atomic carbon adsorbed as a layer on W(110), 1.14 nm² surface supercell
functional: rev-vdW-DF2
remark: the surface itself rearranges
work function at an adsorbate density of 7.0 nm⁻²: 4.92 eV
average net Bader charge on each adsorbate at 7.0 nm^-2: -1.39 e
work function at an adsorbate density of 10.5 nm⁻²: 5.11 eV
average net Bader charge on each adsorbate at 10.5 nm^-2: -1.38 e
work function at an adsorbate density of 12.3 nm⁻²: 5.50 eV
average net Bader charge on each adsorbate at 12.3 nm^-2: -1.33 e

reaction Al(hfac)(CH3)2* → Al(hfac)(CH3)* + CH3* on Ru(0001), hfac: hexafluoroacetylacetonate
functional: harmonic transition-state theory on RPBE//rev-vdW-DF2
remark: the reactant is unbound in this method, so this means little
200 °C forward rate constant, log10(k/s⁻¹): 11.9
300 °C forward rate constant, log10(k/s⁻¹): 12.1
400 °C forward rate constant, log10(k/s⁻¹): 12.2

niobium monoarsenide (space group I41md, #109), free-standing 1.18 nm thick (001) film, ordered adsorption of 8.3 F atoms per nm² on the top Nb face of an asymmetrically terminated film 8 atomic layers thick, current flow at 300 K along the in-plane <100> direction that conducts less, from projections on atom-centered spheres
functional: r2SCAN
ballistic conductance projected onto the F adsorbate, normalized to the total: 1.3 %
fraction of the ballistic conductance carried by layer 1 from the top (Nb): 22.5 %
fraction of the ballistic conductance carried by layer 2 from the top (As): 2.2 %
fraction of the ballistic conductance carried by layer 3 from the top (Nb): 19.1 %
fraction of the ballistic conductance carried by layer 4 from the top (As): 2.6 %
fraction of the ballistic conductance carried by layer 5 from the top (Nb): 14.8 %

monoclinic P21/c HfO2 with 6.25% cation-site Yb doping and 1.56% of O sites vacant for charge compensation, zero stress, one Hf30Yb2O63 special quasirandom structure (SQS)
functional: LDA
remark: not checked against measurements
minimum pseudocubic lattice parameter: 5.067 Å
intermediate pseudocubic lattice parameter: 5.151 Å
length of the longest pseudocubic cell edge: 5.228 Å

dissociative electron attachment to gas-phase MoFCl3 yielding Cl⁻ and MoFCl2
functional: PBE0-D3(BJ)//ωB97X-D3(BJ)
remark: not checked against measurements
reaction threshold energy from thermochemistry at 0 K: -0.13 eV

activated complex for boron diffusion into the (100) face of CoSi terminated by cobalt and silicon, 1.3 × 10¹⁴ B atoms/cm², between the preferred adsorption site and the preferred site up to 2.15 Å below the surface
functional: rev-vdW-DF2
B local-mode frequency, lower of two normal to the migration path, host frozen: 594 cm-1
higher of the two B vibrational frequencies perpendicular to the path (host atoms fixed): 798 cm-1

amorphous SiO2 film surface with an areal OH density of 4.1/nm², tricarbonyl(trimethylenemethane)ruthenium adsorbed on a full inhibitor layer of acetic acid (bound by AcOH + OH* → C2H3O2* + H2O; 3.4 per nm²), less one molecule per cell,, 1.45 nm² surface unit cell
functional: transition-state theory on rev-vdW-DF2//r2SCAN+rVV10
remark: not checked against measurements; one patch of a glass that a learned potential made; the slab has a lower form; with estimated vibrations
log10 of the molecular desorption rate constant in s⁻¹ at 150 °C: 12.6

amorphous InGaZnO4, Zn atom (neighbours O at 1.94, 1.97 and 1.98 Å; H at 1.62 Å; nearest metal Ga at 2.91 Å; 1.62 Å from the defect) at interstitial H (charge -1; as H on metal; nearest metals Zn at 1.6 Å, Ga at 1.7 Å, Zn at 3.0 Å, Zn at 3.2 Å and Ga at 3.3 Å)
functional: r2SCAN
remark: not checked against measurements; a learned potential made the glass; usually not the lowest form at this charge; without the cell's charged background, about 0.2 eV higher per unit of positive charge; with the core hole its sign may differ
ΔE_B(Zn 1s, initial state) with respect to the pristine-film Zn average: 0.33 eV
Zn 1s binding energy shift without final-state effects, relative to the same atom in the absence of the defect: -0.47 eV